Computed values

formula	method	remark	zone-centre transverse optical phonon frequency [cm⁻¹]
pyrochlore Nd$_2$Zr$_2$O$_7$	BLYP	the highest polar mode's	468